Simulation summary

compound & symmetry & method & remark & result \\
\hline
HfAuAg & P4/mmm, no. 123 & PBEsol & - & lowest zone-center optical phonon frequency (negative if imaginary) 61.62 cm⁻¹ \\
Ga$_{3}$Al$_{2}$PAs$_{4}$ & Cm, no. 8 & PET-MAD-S 1.6 (machine-learned potential) & - & lowest zone-center optical phonon frequency (negative if imaginary) 70.94 cm⁻¹ \\
HfSn$_{2}$GeO$_{8}$ & Cmmm, no. 65 & PBEsol & - & lowest zone-center optical phonon frequency (negative if imaginary) 84.12 cm⁻¹ \\
BaHfSe3 & Cmcm & MACE-MPA-0 (machine-learned potential) & - & lowest zone-center optical phonon frequency (negative if imaginary) 23.57 cm⁻¹ \\
NiCu$_{8}$ & I4/mmm, no. 139 & MEAM (force field) & - & lowest zone-center optical phonon frequency (negative if imaginary) 136.3 cm⁻¹ \\
HfPd$_{3}$Al$_{2}$ & P$\bar{3}$m1, no. 164 & PBEsol & - & lowest zone-center optical phonon frequency (negative if imaginary) 47.07 cm⁻¹ \\
Cd5SeTe4 & I-4m2 & Stillinger-Weber (force field) & - & lowest zone-center optical phonon frequency (negative if imaginary) 41.68 cm⁻¹ \\
Co$_{4}$Cu & R$\bar{3}$m, no. 166 & r²SCAN & - & lowest zone-center optical phonon frequency (negative if imaginary) 80.63 cm⁻¹ \\
Ta$_{2}$W$_{2}$VC$_{5}$ & I4/mmm, no. 139 & PET-OMAD-S (machine-learned potential) & - & lowest zone-center optical phonon frequency (negative if imaginary) -43.37 cm⁻¹ \\
Li2HOCl & P4mm & LDA & - & lowest zone-center optical phonon frequency (negative if imaginary) 185.8 cm⁻¹; mean clamped-ion dielectric constant 2.931; long-wavelength refractive index n$_{∞}$ averaged over polarisation directions 1.712; signed birefringence (n$_{ε}$ − n$_{ω}$) 0.021 \\
ZnInSn & F-43m & MACE-MPA-0 (machine-learned potential) & - & lowest zone-center optical phonon frequency (negative if imaginary) 77.96 cm⁻¹ \\
SrCaAg & C2/m, no. 12 & PET-OMat-S (machine-learned potential) & - & lowest zone-center optical phonon frequency (negative if imaginary) 56.08 cm⁻¹ \\
Mn$_{2}$Ta$_{2}$O$_{7}$ & C2/m, no. 12 & MACE-MPA-0 (machine-learned potential) & not the ground state & lowest zone-center optical phonon frequency (negative if imaginary) 60.11 cm⁻¹ \\
LaBrI$_{2}$ & Cmcm, no. 63 & rVV10 & - & lowest zone-center optical phonon frequency (negative if imaginary) 47.45 cm⁻¹ \\
La$_{3}$Pd$_{2}$Si$_{2}$N$_{3}$ & I4/mmm, no. 139 & PET-OMAD-S (machine-learned potential) & - & lowest zone-center optical phonon frequency (negative if imaginary) -75.05 cm⁻¹ \\
CrRu$_{5}$ & Cm, no. 8 & PET-OMat-S (machine-learned potential) & - & lowest zone-center optical phonon frequency (negative if imaginary) 121.8 cm⁻¹ \\